Zr4H7O [P-43m]
functional: PBE
energy of mixing from ZrH2 and ZrO2 in the Fm-3m structure: 28.81 meV/atom

ZrHO [F-43m]
functional: PBE
energy of mixing from ZrH2 and ZrO2 in the Fm-3m structure: 220.0 meV/atom